DFT results

At the r²SCAN level, Ti5Ge [Cmcm] shows a site magnetic moment (max.) of 0.49 Bohr magnetons, a net magnetization of 0.01 T and a magnitude of the spin polarisation P at the Fermi energy of 3 %. According to r²SCAN, Ba5Zr2P3 [P21/c] has a volume of 42.1 Å^3/atom.